{"compound": "scission of the germanium–oxygen bond in Ge(OH)3-OSiH3 (a molecular model for the oxide of SiGe) by H2SO4 in water", "system": "3 more waters included explicitly, 1 mol dm⁻³ etchant with its components already associated, proceeds associatively", "method": "ωB97M-V/SMD//B3LYP-D4", "remark": "this method missed its lab check", "Gibbs free energy of the third intermediate (adduct) relative to the separated reactants at 25 °C [kJ mol⁻¹]": 29.2, "ΔG(isolated reactants → Ge–O cleavage TS4) at 25 °C [kJ mol⁻¹]": 40.9, "Gibbs free energy of the product complex relative to the separated reactants at 25 °C [kJ mol⁻¹]": 38.2}
{"compound": "aqueous reaction Si(OH)3-NH2 + F⁻ (Si–N cleavage, SiN_x cluster model)", "system": "plus 3 explicit H2O, etchant conc. 1 M, proceeding associatively", "method": "ωB97M-V/C-PCM//B3LYP-D4", "remark": "this method missed its lab check", "Gibbs free energy of the third intermediate (adduct) relative to the separated reactants at 25 °C [kJ mol⁻¹]": 11.9, "ΔG(isolated reactants → Si–N cleavage TS4) at 25 °C [kJ mol⁻¹]": 16.1, "Gibbs free energy of the product complex relative to the separated reactants at 25 °C [kJ mol⁻¹]": -22.9}
{"compound": "HF2⁻ attack on a Sc(OH)2(H2O)-OSc(OH)2(H2O) cluster representing Sc2O3 with Sc–O bond rupture in aqueous medium", "system": "3 extra explicit H2O, [etchant] = 1 M, incoming ligand coordinates to the metal first", "method": "PBE0-D3(BJ)/SMD//B3LYP-D4", "remark": "this method missed its lab check; includes the metal's uptake of water; the metal may hold too few waters; forms with a further bridge, which can be much lower, were left out", "third-intermediate free energy relative to infinitely separated reactants (non-water ligand added to the metal, bond still intact, T = 25 °C) [kJ mol⁻¹]": -88.0, "ΔG(isolated reactants → Sc–O cleavage TS4) at 25 °C [kJ mol⁻¹]": -69.3, "Gibbs free energy of the product complex relative to the separated reactants at 25 °C [kJ mol⁻¹]": -78.0}
{"compound": "the aqueous cleavage of the Si-N bond of Si(NH2)F2-NH2 (a cluster model of silicon nitride) by HF", "system": "3 further explicit waters, etchant at 1 mol/L, associative path", "method": "r²SCAN-D4/SMD//B3LYP-D4", "remark": "this method missed its lab check", "Gibbs free energy of the third intermediate (adduct) relative to the separated reactants at 25 °C [kJ mol⁻¹]": -63.4, "relative Gibbs energy of TS4 (Si-F bond forming, 25 °C, separated reactants = 0) [kJ mol⁻¹]": -31.9, "relative Gibbs energy of intermediate 4 (adduct, 25 °C, separated reactants taken as zero) [kJ mol⁻¹]": -114.7, "Gibbs free energy of the fifth transition state (Si–N bond cleavage) relative to the separated reactants at 25 °C [kJ mol⁻¹]": -60.6, "Gibbs free energy of the product complex relative to the separated reactants at 25 °C [kJ mol⁻¹]": -82.1}
{"compound": "H3PO4-assisted hydrolysis of the Si–N bond in the silicon nitride cluster model Si(NH2)2F-NHSiH3 in aqueous solution", "system": "plus 3 explicit H2O, etchant conc. 1 M, proceeding associatively", "method": "r²SCAN-D4/SMD//B3LYP-D4", "remark": "this method missed its lab check", "Gibbs free energy of the third intermediate (adduct) relative to the separated reactants at 25 °C [kJ mol⁻¹]": -57.3, "fourth transition-state free energy with respect to infinitely separated reactants (2 hydrogen transfers, 25 °C) [kJ mol⁻¹]": -62.1, "relative Gibbs energy of intermediate 4 (adduct, 25 °C, separated reactants taken as zero) [kJ mol⁻¹]": -69.2, "Gibbs free energy of the fifth transition state (Si–O bond cleavage) relative to the separated reactants at 25 °C [kJ mol⁻¹]": -5.5, "Gibbs free energy of the fifth intermediate (adduct) relative to the separated reactants at 25 °C [kJ mol⁻¹]": -60.9, "Gibbs energy of the sixth transition state relative to the separated reactants (Si-O forms, 25 °C) [kJ/mol]": -13.2}
{"compound": "aqueous cleavage of the Si-O bond of Si(OH)2F-OSi(OH)3 (a cluster model of SiO2) by water (helped by NH4⁺)", "system": "plus 3 explicit H2O, etchant conc. 1 M, proceeding associatively", "method": "LC-ωPBE-D3(BJ)/SMD//B3LYP-D4", "remark": "this method missed its lab check", "Gibbs free energy of the third intermediate (adduct) relative to the separated reactants at 25 °C [kJ mol⁻¹]": 57.2, "Gibbs free energy of the product complex relative to the separated reactants at 25 °C [kJ mol⁻¹]": 32.2}
{"compound": "aqueous reaction SiF3-OB(OH)3⁻ + HF (Si–O cleavage, cluster model of borosilicate glass)", "system": "plus 3 explicit H2O, etchant conc. 1 M, proceeding associatively", "method": "ωB97M-V/SMD//B3LYP-D4", "remark": "this method missed its lab check", "Gibbs free energy of the third intermediate (adduct) relative to the separated reactants at 25 °C [kJ mol⁻¹]": -22.8, "relative Gibbs energy of intermediate 4 (adduct, 25 °C, separated reactants taken as zero) [kJ mol⁻¹]": -18.1, "Gibbs free energy of the fifth transition state (Si–O bond cleavage) relative to the separated reactants at 25 °C [kJ mol⁻¹]": 0.5, "Gibbs free energy of the product complex relative to the separated reactants at 25 °C [kJ mol⁻¹]": -16.5}
{"compound": "aqueous-phase Si–N bond breaking by HF in silicon nitride modeled by the Si(NH2)2F-NHSiH3 cluster", "system": "plus 4 explicit H2O, etchant conc. 1 M, proceeding associatively", "method": "LC-ωPBE-D3(BJ)/SMD//B3LYP-D4", "remark": "this method missed its lab check", "Gibbs free energy of the third intermediate (adduct) relative to the separated reactants at 25 °C [kJ mol⁻¹]": -79.4, "relative Gibbs energy of intermediate 4 (adduct, 25 °C, separated reactants taken as zero) [kJ mol⁻¹]": -42.0, "Gibbs free energy of the fifth intermediate (adduct) relative to the separated reactants at 25 °C [kJ mol⁻¹]": -48.2, "free energy of the sixth transition state (Si-N bond breaking) relative to the isolated reactants at 25 °C [kJ mol⁻¹]": -34.9, "Gibbs free energy of the product complex relative to the separated reactants at 25 °C [kJ mol⁻¹]": -69.2}
{"compound": "breaking of the In–As bond in the InAs model compound In(OH)2(H2O)-AsH2 by ethanoic acid under aqueous conditions", "system": "3 extra explicit H2O, [etchant] = 1 M, incoming ligand coordinates to the metal first", "method": "ωB97M-V/SMD//B3LYP-D4", "remark": "this method missed its lab check; includes the metal's uptake of water; the metal may hold too few waters", "third-intermediate free energy relative to infinitely separated reactants (non-water ligand added to the metal, bond still intact, T = 25 °C) [kJ mol⁻¹]": 8.3, "Gibbs free energy of the product complex relative to the separated reactants at 25 °C [kJ mol⁻¹]": -2.7}
{"compound": "aqueous SiCl3-Cl + H2O reaction (Si–Cl cleavage assisted by HF)", "system": "plus 3 explicit H2O, etchant conc. 1 M, proceeding associatively", "method": "PBE0-D3(BJ)/SMD//B3LYP-D4", "remark": "this method missed its lab check", "Gibbs free energy of the third intermediate (adduct) relative to the separated reactants at 25 °C [kJ mol⁻¹]": 19.9, "ΔG(isolated reactants → Si–Cl cleavage TS4) at 25 °C [kJ mol⁻¹]": 23.9, "Gibbs free energy of the product complex relative to the separated reactants at 25 °C [kJ mol⁻¹]": -26.0}
{"compound": "H3O⁺-assisted cleavage of the Si–N bond of Si(NH2)2(OH)-NHSiH3 (a Si3N4 model cluster) by H3PO4 in water", "system": "3 more waters included explicitly, 1 mol dm⁻³ etchant with its components already associated, proceeds associatively", "method": "PBE0-D3(BJ)/SMD//B3LYP-D4", "remark": "this method missed its lab check", "Gibbs free energy of the third intermediate (adduct) relative to the separated reactants at 25 °C [kJ mol⁻¹]": -78.6, "Gibbs free energy of the product complex relative to the separated reactants at 25 °C [kJ mol⁻¹]": -138.8}
{"compound": "aqueous-phase Ti–O bond breaking by the HF2⁻ anion in titanium silicate modeled by the Ti(OH)3-OSi(OH)3 cluster", "system": "3 extra explicit H2O, [etchant] = 1 M, incoming ligand coordinates to the metal first", "method": "ωB97M-V/SMD//B3LYP-D4", "remark": "this method missed its lab check; includes the metal's uptake of water; the metal may hold too few waters; forms with a further bridge, which can be much lower, were left out", "third-intermediate free energy relative to infinitely separated reactants (non-water ligand added to the metal, bond still intact, T = 25 °C) [kJ mol⁻¹]": -37.0, "ΔG(isolated reactants → Ti–O cleavage TS4) at 25 °C [kJ mol⁻¹]": -28.8, "Gibbs free energy of the product complex relative to the separated reactants at 25 °C [kJ mol⁻¹]": -39.1}
{"compound": "aqueous-phase reaction of HF2⁻ with SiHF2-SiH3 (Si cluster model) that breaks the Si-Si bond", "system": "plus 3 explicit H2O, etchant conc. 1 M, proceeding associatively", "method": "PBE0-D3(BJ)/SMD//B3LYP-D4", "remark": "this method missed its lab check", "Gibbs free energy of intermediate 3 (bond cleaved, new group on the central atom) relative to the separated reactants at 25 °C [kJ mol⁻¹]": 30.1, "Gibbs free energy of the product complex relative to the separated reactants at 25 °C [kJ mol⁻¹]": -119.0}
{"compound": "aqueous reaction Si(NHSiH3)2F-NHSiH3 + F⁻ (Si–N cleavage, SiN_x cluster model)", "system": "plus 3 explicit H2O, etchant conc. 1 M, proceeding associatively", "method": "PBE0-D3(BJ)/SMD//B3LYP-D4", "remark": "this method missed its lab check", "Gibbs free energy of the third intermediate (adduct) relative to the separated reactants at 25 °C [kJ mol⁻¹]": 56.9, "relative Gibbs energy of intermediate 4 (adduct, 25 °C, separated reactants taken as zero) [kJ mol⁻¹]": 57.7, "ΔG(isolated reactants → Si–N cleavage TS4) at 25 °C [kJ mol⁻¹]": 59.7, "Gibbs free energy of the product complex relative to the separated reactants at 25 °C [kJ mol⁻¹]": -13.0}
{"compound": "aqueous cleavage of the Si-O bond of SiF2-O in the ring SiF2O(SiH2O)4 (a cluster model of SiO2) by acid hydrolysis with H3O⁺", "system": "plus 3 explicit H2O, etchant conc. 1 M, proceeding associatively", "method": "ωB97M-V/SMD//B3LYP-D4", "remark": "this method missed its lab check; probably too high, as the hydronium must stay beside the bond", "Gibbs free energy of the third intermediate (adduct) relative to the separated reactants at 25 °C [kJ mol⁻¹]": 73.4, "ΔG(isolated reactants → Si–O cleavage TS4) at 25 °C [kJ mol⁻¹]": 76.8, "Gibbs free energy of the product complex relative to the separated reactants at 25 °C [kJ mol⁻¹]": 54.2}
{"compound": "H3O⁺-mediated Si–N hydrolysis in the SiN_x cluster model Si(NH2)2(OH)-NHSiH3 in aqueous acid", "system": "plus 3 explicit H2O, etchant conc. 1 M, proceeding associatively", "method": "ωB97M-V/C-PCM//B3LYP-D4", "remark": "this method missed its lab check", "Gibbs free energy of the third intermediate (adduct) relative to the separated reactants at 25 °C [kJ mol⁻¹]": -28.8, "fourth transition-state free energy with respect to infinitely separated reactants (2 hydrogen transfers, 25 °C) [kJ mol⁻¹]": -9.1, "relative Gibbs energy of intermediate 4 (adduct, 25 °C, separated reactants taken as zero) [kJ mol⁻¹]": -78.1, "Gibbs free energy of the fifth transition state (Si–N bond cleavage) relative to the separated reactants at 25 °C [kJ mol⁻¹]": -51.3, "Gibbs free energy of the product complex relative to the separated reactants at 25 °C [kJ mol⁻¹]": -106.3}